Computed values

(100)-oriented V₄MoFe surface (#123), terminated by a half layer of V₂Fe over V₂Mo
functional: r2SCAN
m_loc of the uppermost V sites: 1.56 μ_B
m_loc of the uppermost Fe sites: 2.97 μ_B

(0001)-oriented BaNi₂(AsO₄)₂ surface (#148), terminated by a half layer of Ba over O
functional: r2SCAN+U
m_loc of the uppermost Ni sites: 1.71 μ_B

BaMgO2 (P4/nmm), interstitial Mg
functional: r2SCAN with HSE06 band edges
remark: further charges may be stable
(2+/+) double donor level above the valence band: 4.12 eV
(2+/+) double donor level below the conduction band: 0.07 eV
(+/0) donor level above the valence band: 4.17 eV
(+/0) donor level below the conduction band: 0.02 eV

Cu₂HfTe₂S (#12), V_{Te} center, most favourable growth environment for this defect, position 4i, (x, y, z) = (0.07, 0, 0.79)
functional: r2SCAN with HSE06 band edges
remark: further charges may be stable
defect formation energy at the valence band maximum (q = +2): 3.18 eV
defect formation energy at the valence band maximum (q = +1): 3.17 eV
defect formation energy at the valence band maximum (q = 0): 3.17 eV
defect formation energy at the valence band maximum (q = -1): 3.97 eV

Ba₇Zr(BO₃)₆ (#148), self-trapped hole polaron
functional: r2SCAN
polaron self-trapping energy: 0.95 eV
trap level above the valence band edge: 2.29 eV
structural distortion energy ΔE_dist: 1.34 eV

La₂O₂Te (#139), V_{O} center
functional: HSE06
remark: further charges may be stable
(2+/+) double donor level above the valence band: 0.97 eV
(2+/+) double donor level below the conduction band: 1.81 eV
(+/0) donor level above the valence band: 2.05 eV
(+/0) donor level below the conduction band: 0.73 eV

(001)-oriented Mn₃Fe₄V₆O₂₄ surface (#2), terminated by a half layer of O over Fe, from the bulk band edges
functional: HSE06
conduction band minimum below the vacuum level: 4.71 eV

Sc₂VO₄(AsO₄) (#119), Vac_{As}⁰ center, As-rich growth conditions
functional: r2SCAN
E_f: 8.77 eV

(101)-oriented Cs₂MgCl₄ surface (#62), terminated by a half layer of Cl over a half layer of Cl and CsMg, from the bulk band edges
functional: r2SCAN+rVV10
conduction band minimum below the vacuum level: 1.80 eV

Ga₇AlSb₈ (#216), Si_{Ga} center, Wyckoff 4a (0, 0, 0), at the chemical potential limit that most favors the defect
functional: r2SCAN+rVV10 with HSE06 band edges
defect formation energy at mid-gap: 0.80 eV

(TaₓNb₁₋ₓ)₂O₅ (x = 0.375) (#15), randomly substituted solid solution
functional: r2SCAN
atomic volume: 12.0 Å^3/atom

(100)-oriented MgP₂ surface (#96), terminated by P over P and Mg
functional: r2SCAN
outward displacement of the outermost P atoms relative to the slab centre: -0.43 angstrom

KDy(CO3)2 (C2/c), (001) surface, ending in O over O and O, from the bulk band edges
functional: HSE06
remark: 4f levels left out
conduction band minimum below the vacuum level: 1.61 eV

Yb3AuIn3Ge2 (P-62m), (10-10) surface, ending in Yb over Ge
functional: r2SCAN
E_vac − EF: 3.24 eV

(100)-oriented Ca₃Au₃In surface (#62), terminated by Au over In
functional: r2SCAN
outward displacement of the outermost Au atoms relative to the slab centre: -0.39 angstrom

Ag₃PS₄ (#31), V_{Ag} center, Wyckoff site 4b, x = 0.22, y = 0.3, z = 0.45
functional: r2SCAN with HSE06 band edges
(0/-) acceptor level above the valence band: 0.14 eV
(0/-) acceptor level below the conduction band: 2.10 eV

TmNiGa4 (Cmcm), (010) surface, ending in half a plane of Ga over Ga
functional: r2SCAN
mean tensile surface stress (τ11 + τ22)/2: 1.5 N/m

(100)-oriented Sr₂Ge₃O₈ surface (#12), terminated by Sr over O
functional: r2SCAN
surface energy σ: 1.01 J/m²

Pd3Se2 (R32), (01-12) surface, ending in half a plane of Se over Pd
functional: r2SCAN
surface energy σ: 0.78 J/m²

4H-SiC (#186), Pᵢ center
functional: HSE06
remark: further charges may be stable
(3+/+) transition level above the valence band: 1.03 eV
(3+/+) transition level below the conduction band: 2.11 eV
(+/-) transition level above the valence band: 2.21 eV
(+/-) transition level below the conduction band: 0.93 eV

kesterite Cu2ZnGeS4 (I-4), Ge vacancy, in the growth that favours it most
functional: r2SCAN with HSE06 band edges
remark: further charges may be stable
defect formation energy at the valence band maximum (q = +2): 2.88 eV
defect formation energy at the valence band maximum (q = +1): 3.13 eV
defect formation energy at the valence band maximum (q = -1): 4.35 eV
defect formation energy at the valence band maximum (q = -3): 6.78 eV
defect formation energy at the valence band maximum (q = -4): 9.00 eV

Ba2CaC6O6N6 (R-3), O on N's site
functional: HSE06
(+/-) transition level above the valence band: 4.45 eV
(+/-) transition level below the conduction band: 1.58 eV

SrCa₂BiN (#123), C_{N} center
functional: r2SCAN+rVV10 with HSE06 band edges
no. of unpaired e⁻ (charge 0): 1
no. of unpaired e⁻ (charge -1): 0.00

sapphire (Al₂O₃), Ta_{Al} center
functional: r2SCAN with HSE06 band edges
(0/-) acceptor level above the valence band: 6.86 eV
(0/-) acceptor level below the conduction band: 1.24 eV
(-/2-) double acceptor level above the valence band: 7.88 eV
(-/2-) double acceptor level below the conduction band: 0.22 eV

ScMgGa2 (P4/mmm), (100) surface, ending in ScGa over MgGa
functional: r2SCAN
E_vac − EF: 3.68 eV

(101̄)-oriented Na₂PdO₃ surface (#12), terminated by O over Na₂PdO, from the bulk band edges
functional: r2SCAN
conduction band minimum below the vacuum level: 3.36 eV

BeP2 (C2/c), Se on P's site, site 8f at 0.17 0.06 0.92, in the growth that favours it most
functional: r2SCAN with HSE06 band edges
defect formation energy at the valence band maximum (q = +1): 0.77 eV
defect formation energy at the valence band maximum (q = 0): 1.84 eV
defect formation energy at the valence band maximum (q = -1): 3.60 eV

hexagonal BN, V_{B}-Al_{B} associate
functional: HSE06
remark: Al_B–v_B(0) has rearranged away from the named sites
(0/-) acceptor level above the valence band: 2.94 eV
(0/-) acceptor level below the conduction band: 2.62 eV

MgO (Fm-3m), Br migration by the interstitial mechanism, rock-salt, charge -1
functional: HSE06
3D migration barrier: 1.79 eV

Y₃Al₅O₁₂ garnet, Hf_{Y} center
functional: DD-RSH-CAM
remark: further charges may be stable
(+/0) donor level above the valence band: 6.68 eV
(+/0) donor level below the conduction band: 1.47 eV
(0/-) acceptor level above the valence band: 7.71 eV
(0/-) acceptor level below the conduction band: 0.43 eV

scheelite SrWO₄, Cl_{O} center, at the defect's most favorable μ limit
functional: r2SCAN with HSE06 band edges
defect formation energy at mid-gap: 1.36 eV

Ti6GaN (R-3), (10-11) surface, ending in half a plane of Ga over Ti
functional: r2SCAN
surface energy σ: 2.15 J/m²